Computed values

Mg₅PdIn₂ (I4/mmm, no. 139)
functional: r2SCAN meta-GGA
remark: doubtful
mixing energy relative to Pd₃In and Mg₃In in the Pm3̄m structure: -50.62 meV atom⁻¹